First-principles data

r²SCAN predicts that orthorhombic LaY2Cd (Pmm2) has a B0 of 40 GPa.

HSE predicts that orthorhombic Ca2PdPtGa4Sn2 (Amm2) has a B0 of 72 GPa.

GGA-PBEsol gives tetragonal CaCu2SiS4 (I-42m) a B0 of 69 GPa.

GGA-PBEsol predicts that cubic ordered Mg0.5Cd0.5Al2O4 (F-43m) has a B0 of 188 GPa.